Calculated properties

compound  case  functional  remark  core-level Hf 4f7/2 binding-energy shift (relative to the substrate's own line) [eV]
clean (-111)-oriented monoclinic HfO2 surface  surface Hf atom (bonded to 6 O, and to As of the adsorbate; 1.1 Å below the adsorbate-free surface's top heavy atom) beside intact adsorbed AsH3, surface coverage 0.76 nm⁻²  HSE06 ΔSCF on r²SCAN+rVV10 geometries  its lab check passed, but had no case like this; less sure for a transition metal in a compound  0.21